formula & symmetry & functional & result \\
\hline
SrBe2F6 & C2/c & r2SCAN & mean electron mass 0.58 m_e \\
ScFe4Al & #216 & r2SCAN & absorption of a small sphere in water (400 to 700 nm) 16 μm²/μm³; absorption of a small sphere in water (700 to 1350 nm) 5.1 μm²/μm³ \\